Relaxed structures from a DFT study of Hf on Si's site next to Zr on Si's site in SiO2 (P3221)

They can include metastable forms, forms that only their symmetry keeps from distorting, and reference structures, such as a clean host or a free molecule. Many lattices were held, and may come from another functional. Learned potentials proposed many of the starting structures, and made any amorphous part.

A supercell with the defect (1 Hf, 96 O, 46 Si and 1 Zr atoms, charge +1, net moment 1 μB), relaxed in HSE06:
144
Lattice="-12.2981 4.2602 0 -2.4596 -12.7805 0 7.3788 4.2602 10.8321" pbc="T T T"
Si -6.07 -10.503 0.006
Si -13.466 -6.307 0.017
Si -8.642 2.33 0.024
Si -6.003 -2.058 0.085
Si -8.647 -6.407 0.152
O -9.438 -1.876 0.485
O -7.113 2.454 0.514
O -4.643 -10.272 0.723
O -12.002 -6.099 0.662
O -7.162 -6.052 0.658
O -2.117 -6.03 0.656
O -4.569 -1.741 0.743
O -11.992 2.565 0.668
O -4.64 -6.693 1.11
O -2.113 -2.603 1.088
O -4.662 1.794 1.127
O -2.178 -11.08 1.172
O -7.017 -2.602 1.218
O -11.924 -2.381 1.213
O -9.575 -6.974 1.345
O -9.535 1.976 1.323
Si -6.138 2.025 1.726
Si -6.093 -6.513 1.775
Si -1.103 -6.447 1.831
Si -3.527 -2.361 1.806
Si -8.507 -2.306 1.756
Si -3.599 -10.754 1.85
Si -11.042 -6.555 1.882
Si -11.036 2.105 1.878
O -6.588 -7.909 2.409
O -4.099 -3.73 2.42
O -9.063 -3.644 2.442
O -6.639 0.662 2.416
O -1.583 -7.832 2.484
O 0.776 -3.574 2.458
O -11.683 -7.85 2.574
O -1.672 0.681 2.583
O -8.504 -1.116 2.847
O -6.12 3.196 2.839
O -6.04 -5.404 2.943
O -3.43 -9.617 2.977
O -10.936 -5.374 2.976
O -1.098 -5.304 2.979
O -3.332 -1.328 3.038
O 1.202 -1.083 3.092
Si -7.607 -8.496 3.513
Si -7.581 0.006 3.547
Si -2.502 -8.478 3.633
Si -9.976 -4.252 3.622
Si -5.087 -4.279 3.578
Si -0.132 -4.196 3.629
Si -2.678 -0.002 3.622
Si 2.197 0.011 3.733
O -3.834 0.996 4.119
O -8.479 -7.343 4.216
O -5.989 -3.097 4.19
O -8.528 1.117 4.227
O -3.457 -7.382 4.321
O -10.887 -3.089 4.263
O -1.013 -3.008 4.316
O 1.276 1.118 4.491
O -6.654 -0.633 4.705
O -4.26 3.58 4.66
O -1.508 -9.084 4.754
O -9.019 -4.864 4.774
O -4.189 -4.89 4.766
O 0.814 -4.831 4.763
O -9.11 3.613 4.815
O -1.764 -0.47 4.969
Si -3.779 2.177 5.239
Si -8.45 -6.239 5.392
Si -3.569 -6.212 5.426
Si 1.344 -6.213 5.403
Si -6.109 -1.995 5.36
Si -8.622 2.201 5.412
Si -1.244 -1.972 5.503
Si 1.527 2.394 5.482
O -2.211 2.249 5.637
O 3.059 2.546 5.92
O -6.952 -6.037 5.962
O -2.11 -5.823 5.995
O -4.666 -1.724 6.037
O -9.511 -1.708 6.064
O -7.197 2.406 6.123
O 0.122 -1.483 6.247
O 2.569 -2.556 6.481
O -7.085 -2.518 6.53
O -4.671 1.74 6.502
O -4.514 -6.739 6.642
O 0.33 -6.683 6.561
O -2.276 -2.514 6.595
Zr -1.03 1.063 6.605
O -6.891 6.044 6.643
O 0.656 2.027 6.802
Si -1.146 -6.435 7.141
Si -6.027 -6.53 7.191
Si -3.757 -2.321 7.227
Si -8.515 -2.246 7.216
Si -6.099 1.971 7.221
Si 3.917 2.029 7.2
Si 1.225 -2.187 7.266
O -1.769 -7.84 7.611
O -4.277 -3.741 7.761
O 3.312 0.666 7.812
O -4.063 4.831 7.775
O -9.037 -3.623 7.862
O 0.608 -3.53 7.875
O -6.528 0.592 7.925
O -1.67 2.591 8.037
O -1.669 0.068 8.096
O -5.98 3.129 8.335
O -6.077 -5.46 8.402
O -1.094 -5.431 8.401
O 3.877 -5.405 8.389
O 1.468 -1.086 8.401
O 3.865 3.141 8.364
O -3.771 -1.325 8.5
Hf -0.444 4.056 8.853
Si 2.341 -8.506 9.029
Si -5.159 -4.282 9.007
Si 2.445 0.036 9.018
Si -4.991 4.235 8.958
Si -0.206 -4.267 9.063
Si -7.49 -0.021 9.064
Si -2.797 -0.254 9.209
O -6.075 -3.12 9.641
O -5.87 5.399 9.634
O 1.416 -7.374 9.695
O 3.865 -3.131 9.682
O -3.647 1.021 9.693
O 1.502 1.118 9.732
O -1.422 5.428 9.746
O -1.189 -3.211 9.777
O 0.827 -4.865 10.148
O 3.409 -0.599 10.132
O -4.035 3.578 10.082
O -4.187 -4.802 10.185
O 0.744 3.513 10.238
O 5.716 3.614 10.18
O -6.596 -0.64 10.255
O -1.99 -0.805 10.479
Si 3.815 -1.994 10.824
Si -3.587 2.208 10.793
Si 6.274 2.239 10.797
